r²SCAN run on Y3Ir2PtZn3 (P-62m, hexagonal) finished: L* (CIELAB colour) = 79, CIELAB a* = 4, CIELAB b* = 3, C*_ab = 5
r²SCAN run on SrAg2Al (R-3m, rhombohedral) finished: L* (CIELAB colour) = 81, CIELAB a* = 7, CIELAB b* = 2, C*_ab = 7
r²SCAN run on Zr3ZnC (Cmmm) finished: L* (CIELAB colour) = 76, CIELAB a* = 2, CIELAB b* = 5, C*_ab = 5
r²SCAN run on PtInGa4 (P21/m, monoclinic) finished: L* (CIELAB colour) = 89, CIELAB a* = 0.00, CIELAB b* = 1, C*_ab = 1
r²SCAN run on Au4ZnGa (Cmc21, orthorhombic) finished: L* (CIELAB colour) = 88, CIELAB a* = 0.00, CIELAB b* = 4, C*_ab = 4
r²SCAN run on Ca2Cu (C2/m, monoclinic) finished: L* (CIELAB colour) = 86, CIELAB a* = 0.00, CIELAB b* = 11, C*_ab = 11
r²SCAN run on Ni2In-type MnNiGa finished: L* (CIELAB colour) = 77, CIELAB a* = -1, CIELAB b* = 5, C*_ab = 5
r²SCAN run on Ca6AgZn (I4/mmm, tetragonal) finished: L* (CIELAB colour) = 88, CIELAB a* = -2, CIELAB b* = 21, C*_ab = 21
r²SCAN run on W8Cr (I4/mmm) finished: L* (CIELAB colour) = 80, CIELAB a* = 1, CIELAB b* = 2, C*_ab = 2
r²SCAN run on Y2Pd9Ag (P4/mmm, tetragonal) finished: L* (CIELAB colour) = 75, CIELAB a* = -1, CIELAB b* = -6, C*_ab = 6
r²SCAN run on Pd3BiAs (Immm, orthorhombic) finished: L* (CIELAB colour) = 80, CIELAB a* = 2, CIELAB b* = 3, C*_ab = 4
r²SCAN run on La2CuAg3 (Fmmm, orthorhombic) finished: L* (CIELAB colour) = 81, CIELAB a* = 2, CIELAB b* = 11, C*_ab = 11
r²SCAN run on U2PN2 (P-3m1, trigonal) finished: L* (CIELAB colour) = 71, CIELAB a* = -5, CIELAB b* = -3, C*_ab = 6
r²SCAN run on Hf4NbAl3 (P4/mmm, tetragonal) finished: L* (CIELAB colour) = 81, CIELAB a* = 1, CIELAB b* = 1, C*_ab = 1
r²SCAN run on AuSc4N3 (P63/mmc, hexagonal) finished: L* (CIELAB colour) = 57, CIELAB a* = 11, CIELAB b* = 10, C*_ab = 15
r²SCAN run on Hf6AlBi2 (P-62m, hexagonal) finished: L* (CIELAB colour) = 79, CIELAB a* = -6, CIELAB b* = 13, C*_ab = 14